Computed values

## BaSn6Te8 [#147]
r2SCAN+rVV10 results
states at Fermi level with spin-orbit coupling: 0.50 per eV per atom

## HfCu6Ga6 [#71]
r2SCAN results
states at Fermi level with spin-orbit coupling: 0.21 per eV per atom

## BaSrNi4Sn2 [P-6m2]
r2SCAN results
states at Fermi level with spin-orbit coupling: 0.67 per eV per atom

## SrIn4Sn4 [P42/nmc]
r2SCAN results
states at Fermi level with spin-orbit coupling: 0.19 per eV per atom

## Pd3AgAu3 [P63/m]
r2SCAN results
states at Fermi level with spin-orbit coupling: 0.37 per eV per atom

## Ta4Zn5 [#139]
r2SCAN results
states at Fermi level with spin-orbit coupling: 0.44 per eV per atom
cohesive energy with spin-orbit coupling: 4.22 eV/atom

## Hf3Ni2IrGa3 [#189]
r2SCAN results
states at Fermi level with spin-orbit coupling: 0.46 per eV per atom

## Zr3Ir2 [#164]
r2SCAN results
states at Fermi level with spin-orbit coupling: 0.57 per eV per atom
cohesive energy with spin-orbit coupling: 6.71 eV/atom

## Y4SnBiN [#63]
r2SCAN+rVV10 results
states at Fermi level with spin-orbit coupling: 0.42 per eV per atom

## Ti2Pt9Sn [#123]
r2SCAN results
states at Fermi level with spin-orbit coupling: 0.25 per eV per atom

## MoRh4Pt2 [#1]
r2SCAN results
states at Fermi level with spin-orbit coupling: 0.85 per eV per atom

## Fe2PdPt [#65]
r2SCAN results
states at Fermi level with spin-orbit coupling: 0.60 per eV per atom

## CaBi2 [#141]
r2SCAN+rVV10 results
states at Fermi level with spin-orbit coupling: 0.33 per eV per atom

## Fe4NiIr2 [C2/c]
r2SCAN results
states at Fermi level with spin-orbit coupling: 0.79 per eV per atom
cohesive energy with spin-orbit coupling: 5.13 eV/atom

## BaMg4AuZn2 [R-3m]
r2SCAN results
states at Fermi level with spin-orbit coupling: 0.45 per eV per atom

## Pd8Al2Te [#12]
r2SCAN results
states at Fermi level with spin-orbit coupling: 0.43 per eV per atom